Computed values

| Compound | Symmetry | System | Method | Proportion of lattice thermal conductivity due to interband phonon tunnelling at room temperature (Boltzmann transport, machine-learned interatomic potential) [%] | 4-phonon scattering normalised by total scattering for heat-transporting modes at room temperature (phonon Boltzmann equation, MLFF) [%] | Λ at κ_cum/κL = 0.5 (MLP-based phonon BTE, 300 K) [nm] | κ_lat (a axis, 300 K, MLIP-BTE) [W m⁻¹ K⁻¹] | κL along b at room temperature (BTE, MLIP) [W m⁻¹ K⁻¹] | Lattice thermal conductivity along [001] at room temperature obtained by solving the BTE with MLIP force constants [W m⁻¹ K⁻¹] |
|---|---|---|---|---|---|---|---|---|---|
| As2 Ni1 O6 | No. 162 | temperature: 300 | Boltzmann equation in PET-OMat, on a structure that the potential relaxed and DFT didn't | 1.78 | 4.9 | 36.7 | 18.99 | 18.99 | 11.04 |